Simulation summary

With r2SCAN, we obtain for neutral ruthenium on the nickel site (Ru_Ni) in tetragonal BaNiRuGe2 (space group #119) (25-atom cell) a density of states N(E) averaged over approximately EF ± 0.4 eV of 0.393 states/eV per atom.
With PBEsol, we obtain for a cadmium-on-zinc substitution (Cd_Zn) in tetragonal Ir3ZnGa2 (space group #123) (1 in 4) a density of states N(E) averaged over approximately EF ± 0.4 eV of 0.214 states/eV per atom.
Calculations on a silicon-on-oxygen substitution (Si_O) in rutile vanadium(IV) oxide (space group #136) (1 in 16) with r2SCAN yield a density of states N(E) averaged over approximately EF ± 0.4 eV of 0.361 states/eV per atom, a spin polarization ratio near the Fermi energy of 99.54 %, a total magnetization of the cell of 12 μB and a max. atomic spin moment ms of 1.536 μB.
With HSEsol, we obtain for a cobalt-on-palladium substitution (Co_Pd) in tetragonal ScPdAg (space group #107) (1 in 9) a density of states N(E) averaged over approximately EF ± 0.4 eV of 0.437 states/eV per atom, a spin polarization ratio near the Fermi energy of -0.01 %, a total magnetization of the cell of 1.547 μB and a max. atomic spin moment ms of 1.982 μB.